DFT results

| crystal | symmetry | theory | magnetic moment [μB per atom] |
|---|---|---|---|
| Sr2CuTeO6 | I4/m | r2SCAN+rVV10 | 0.00 |
| AgBr | P63/mmc | DFT-r2SCAN | 0.00 |
| CoMn7O12 | C2/c | r2SCAN+U | 1.50 |
| CsMnO2 | P41212 | r2SCAN+U | 1.00 |
| AuCoF6 | I4/m | r2SCAN+U | 0.00 |
| BaAgO2(NO3) | C2221 | r2SCAN+rVV10 | 0.00 |
| Li2AlRhS4 | C2/c | DFT-r2SCAN | 0.00 |
| ThCoI6 | P-1 | r2SCAN+U+rVV10 | 0.00 |
| GdWB4 | Cmmm | DFT-PBE | 0.00 |
| Cu3Li2S3 | P-6m2 | DFT-r2SCAN | 0.00 |
| Rh2Eu3LaSi6 | P6/mmm | DFT-r2SCAN | 0.00 |
| Ir4KB4 | P42/n | DFT-PBE | 0.00 |